Q: What does r²SCAN give for Sn₂TaTi₅ (No. 139)?
A: The reflectance (450 nm) is 49 %, the reflectance (550 nm) is 53 %, the reflectance (633 nm) is 50 % and the reflectance (650 nm) is 49 %.

Task: estimate the r2SCAN+rVV10 result for Pu₃PbRb₃Se₈ (No. 166).
Answer: nearest neighbours (Pu–Se) 2.85 Å, nearest neighbours (Pb–Se) 3.05 Å and nearest neighbours (Rb–Se) 3.42 Å